Computed values

Within optB88-vdW on rev-vdW-DF2 geometries, an ordered monolayer of the carboxylic acid C3H6O2 (R-COOH → RCOO* + ½ H2, R = ethyl) on bare Co(0001) (3.81 molecules per nm², 1 per cell) (remark: not checked against measurements; uncertain by about 0.2 μB) is found to have a change in the ferromagnetic slab's spin moment on coating of -0.1 μB per molecule.